First-principles data

BaAg4La (F-43m) by PET-MAD-S 1.6 (machine-learned potential) => formation energy -0.15 eV atom⁻¹
MnAl₃N (P4/mmm) by LDA (remark: doubtful: it includes the strain energy of another functional's geometry) => formation energy -0.18 eV atom⁻¹
L10 TaIr by PW91 (remark: doubtful: it includes the strain energy of another functional's geometry) => formation energy -0.59 eV atom⁻¹
NaMgHBr₂ (P2/m) by PBE+D3(BJ) => formation energy -1.22 eV atom⁻¹
ZrTiGeSi₃ (C2) by PBE => formation energy -0.50 eV atom⁻¹
Ni₈GeSi₇ (Pm) by PBE => formation energy -0.47 eV atom⁻¹
CoFe (P-6m2) by PBE (remark: doubtful) => formation energy 0.16 eV atom⁻¹
defect chalcopyrite HgGa₂Se₄ by PBE => formation energy -0.52 eV atom⁻¹
Mo₂S₃Se (P3m1) by PBE (remark: doubtful: it includes the strain energy of another functional's geometry) => formation energy -0.85 eV atom⁻¹
K₃NaTe₂O₆ (P-3) by optB88-vdW (remark: doubtful: it includes the strain energy of another functional's geometry) => formation energy -1.70 eV atom⁻¹
In₂GaNAs₂ (P3m1) by PET-OMat-S (machine-learned potential) => formation energy -0.06 eV atom⁻¹
MnNiO₂ (Fd-3m) by PBE (remark: not the ground state; doubtful) => formation energy -0.81 eV atom⁻¹
Bi₂InSb₃Te₉, two-dimensional crystal by PET-MAD-S 1.6 (machine-learned potential) => formation energy -0.22 eV atom⁻¹
MgZnO₂ (P3m1) by r2SCAN+D4 (remark: doubtful: it includes the strain energy of another functional's geometry) => formation energy -2.32 eV atom⁻¹
Sn₂SbVO₆ (Pmm2) by LDA (remark: doubtful: it includes the strain energy of another functional's geometry) => formation energy -1.72 eV atom⁻¹
GeSi₆C₇ (R3m) by r2SCAN+rVV10 (remark: doubtful: it includes the strain energy of another functional's geometry) => formation energy 0.69 eV atom⁻¹